PdNiH$_{2}$ in R-3m
functional: r2SCAN
magnetization M: 0.0 μB per atom

LiZn$_{2}$O$_{4}$B in Pc
functional: r2SCAN
ρ$_{calc}$: 4.29 g/cm³
formation energy with respect to competing phases: 47 meV per atom
cohesive energy: 4.81 eV per atom

HfZr3 in Pm-3m, compare: mixture
functional: LDA against the same mixture
formation energy with respect to competing phases (LDA): 69 meV per atom

Pb$_{2}$KSe$_{2}$Br in I4/mmm
functional: r2SCAN
electron DOS mass: 0.97 m₀
smallest principal value of the conduction-band effective mass tensor: 0.16 m₀
heaviest principal electron mass: 2.81 m₀
splitting between the lowest and next conduction bands at the conduction band minimum: 0.44 eV
valence-band DOS effective mass: 0.93 m₀
lowest hole effective mass in any crystal direction: 0.16 m₀